[PET-MAD-S 1.6+D3(BJ) (machine-learned potential)] KNa₂YCl₆ (potassium sodium yttrium chloride) (space group R3̄): elastic Debye temperature θ_D = 198.5 K
[PBEsol] VW₂Si₆ (vanadium tungsten silicide) (space group C222): elastic Debye temperature θ_D = 625.8 K
[PBEsol] Sc₂Ta₃C₄ (scandium tantalum carbide) (space group C2/m): elastic Debye temperature θ_D = 546.7 K
[PBEsol] RbMgMnCl₆ (rubidium magnesium manganese chloride) (space group C2): elastic Debye temperature θ_D = 194.1 K
[PBEsol] Au₅Ag₆Zn intermetallic (space group Immm): elastic Debye temperature θ_D = 196.9 K
[PBEsol] TiTa₆W₅ intermetallic (space group Immm): elastic Debye temperature θ_D = 291.1 K
[PBEsol] NbNi₃ intermetallic (space group P6₃/mmc): elastic Debye temperature θ_D = 481.3 K
[r2SCAN] Hg₂MgSSeTe (space group P1): elastic Debye temperature θ_D = 167.4 K
[PET-MAD-S 1.6 (machine-learned potential)] Ba2PbCaSe3S (space group P1): elastic Debye temperature θ_D = 239.6 K
[PBEsol] InAl3P2Sb2 (space group P3m1): elastic Debye temperature θ_D = 314.6 K
[PBEsol] Ge₃Te₄ (space group C2/m): elastic Debye temperature θ_D = 189.0 K
[PET-OMAD-S (machine-learned potential)] AlBIn₂Sb₄ (space group Cm): elastic Debye temperature θ_D = 223.7 K
[PBEsol] As₄BeGe₂Zn (space group I4̄): elastic Debye temperature θ_D = 358.5 K
[HSE06] LaZnAl intermetallic (space group C2/m): elastic Debye temperature θ_D = 321.7 K
[PET-MAD-S 1.6 (machine-learned potential)] Na₉Ta₂VTe₁₂ (sodium tantalum vanadium telluride) (space group P3m1): elastic Debye temperature θ_D = 126.0 K
[r2SCAN] MgAs₂ (magnesium arsenide) (space group Pna2₁): elastic Debye temperature θ_D = 261.4 K
[HSE06] AlGaMgSe₂Te₂ (space group C2): elastic Debye temperature θ_D = 222.9 K
[r2SCAN] BCuSSe (space group I2₁2₁2₁): elastic Debye temperature θ_D = 459.8 K
[PBEsol] As₄Ga₄SZn (space group R3m): elastic Debye temperature θ_D = 336.2 K
[PET-MAD-S 1.6 (machine-learned potential)] NiO₁₀PdRa₂Sr₄ (space group C2/m): elastic Debye temperature θ_D = 379.3 K
[PBEsol] Ba₃In₂As₄ (barium indium arsenide) (space group C2/m): elastic Debye temperature θ_D = 181.5 K
[SevenNet-l3i5 (machine-learned potential)] BaNi2Zn3 (space group Cmcm): elastic Debye temperature θ_D = 229.8 K
[PBEsol] TiRuPtAl (space group P4mm): elastic Debye temperature θ_D = 388.0 K
[rigid-ion Morse (force field)] SrMg₂Zn₂O₅ (strontium magnesium zinc oxide) (space group C2/m): elastic Debye temperature θ_D = 525.3 K